Calculated properties

compound, symmetry, method, formation energy [eV per atom]
In5GaP6, P-4m2, DFT-LDA, -0.24